DFT results

## Ge(111) with a single hydrogen atom chemisorbed on each first-layer germanium atom, etch step (*Ge)GeBr3 + HF(g) + H2O(g) → *GeH + GeBr3F(g) + H2O(g) (HF breaking the last Ge-Ge back bond, with H2O as the proton's relay), simulation box with 1.25 nm² in-plane area
r2SCAN+rVV10 results
lower limit of the transition-state imaginary vibrational frequency: 1092 cm^-1

## α-cristobalite SiO2(101) with 4.9 single silanols per nm², reaction O-Al(OiPr)2* + H2O → O-Al(OH)(OiPr)* + iPrOH (co-reactant's ligand exchange; following O-H* + Al(OiPr)3 → O-Al(OiPr)2* + iPrOH; the grafted Al is bonded to one O and one OH of the surface), 1.63 nm² cell
r2SCAN+rVV10 results
lower limit of the transition-state imaginary vibrational frequency: 612 cm^-1

## Si(111), with one OH on each top Si atom, etch step (*Si)3Si(OH) + H2O(g) + H2O(g) → (*Si)2Si(OH)2 + *SiH + H2O(g) (H2O breaking the Si-Si back bond, with a second H2O as the proton's relay), 1.15 nm² cell
r2SCAN+rVV10 results
remark: the saddle covers only a later part of the step
lower limit of the transition-state imaginary vibrational frequency: 1226 cm^-1